Simulation summary

At the transition-state theory on RPBE with r²SCAN+rVV10's prefactor level, a single Co adatom on Cu(100) with Ir in a quarter of its top layer (remark: not checked against measurements; the adatom is partly embedded, or the surface buckles under it; probably depends on the cell's size; the added element's arrangement is assumed; the prefactor is assumed, and may be tenfold off) shows a surface exchange rate per path for the adatom at 25 °C of 8.4e+06 s⁻¹, a surface exchange rate per path for the adatom at 100 °C of 1.2e+08 s⁻¹, a surface exchange rate per path for the adatom at 250 °C of 2.4e+09 s⁻¹ and a surface exchange rate per path for the adatom at 400 °C of 1.3e+10 s⁻¹.